Simulation summary

## Na3AgO2 (Ibam), holes
HSE06 + spin-orbit coupling results
Seebeck coefficient at 900 K (doping 1e+18 per cm³): 682 μV/K
Seebeck coefficient at 900 K (doping 1e+19 per cm³): 484 μV/K
Seebeck coefficient at 900 K (doping 1e+20 per cm³): 291 μV/K
Seebeck coefficient at 900 K (doping 1e+21 per cm³): 125 μV/K

## Sc3InS6 (R3), holes
r2SCAN + spin-orbit coupling results
Seebeck coefficient at 900 K (doping 1e+18 per cm³): 742 μV/K
Seebeck coefficient at 900 K (doping 1e+19 per cm³): 544 μV/K
Seebeck coefficient at 900 K (doping 1e+20 per cm³): 350 μV/K
Seebeck coefficient at 900 K (doping 1e+21 per cm³): 178 μV/K